Simulation summary

Formula  Symmetry  Functional  Remark  Result
copper dialuminide (110) [I4/mcm] deposited on InGaAs<sub>2</sub>(100) [P-4m2] [zincblende (110)]  -  r²SCAN+rVV10 with HSE06 band edges  this method failed a lab check: a barrier's change between two metals on one substrate  Schottky barrier height for electrons 0.298 eV; Schottky barrier height for holes 0.261 eV
magnesium diboride (0001) [P6/mmm]/ruthenium(0001) [P6<sub>3</sub>/mmc] interface, coincidence cell 2  -  r²SCAN+rVV10  -  ideal work of separation (W<sub>sep</sub>) 5.62 J m⁻²; shortest interfacial contact distance 2.05 Å; Φ(MgB<sub>2</sub>) − Φ(Ru) 0.832 eV
silver subfluoride (01-11) [P-3m1]/copper gallium telluride (110) [I-42d] interface  -  r²SCAN+rVV10  this method failed a lab check: work of separation  ideal work of separation (W<sub>sep</sub>) 0.964 J m⁻²
cadmium fluoride (111) [Fm-3m] on titanium disulfide (0001) [P-3m1]  -  r²SCAN+rVV10 with HSE06 band edges  -  valence band offset E<sub>v</sub>(CdF<sub>2</sub>) − E<sub>v</sub>(TiS<sub>2</sub>) -2.83 eV; conduction band offset E<sub>c</sub>(CdF<sub>2</sub>) − E<sub>c</sub>(TiS<sub>2</sub>) 1.78 eV
ML tin disulfide on a titanium nitride (110) electrode  -  r²SCAN+rVV10 with HSE06 band edges  the sheet didn't stay whole; this method failed a lab check: a barrier's change between two contacts, against spectra  Schottky barrier height for electrons 0.407 eV; Schottky barrier height for holes 2.06 eV
cubic Cd<sub>4</sub>TeS<sub>3</sub>  P-43m  HSE06  -  calculated electronic band gap 1.61 eV
rhodium(111) on a germanium dioxide (100) (rutile type) substrate  -  r²SCAN+rVV10 with HSE06 band edges  -  Schottky barrier height for electrons 0.280 eV
platinum(111) [Fm-3m]/PrMg(111) [Pm-3m] interface  -  r²SCAN+rVV10  -  ideal work of separation (W<sub>sep</sub>) 4.19 J m⁻²; shortest interfacial contact distance 2.71 Å; Φ(Pt) − Φ(PrMg) 3.36 eV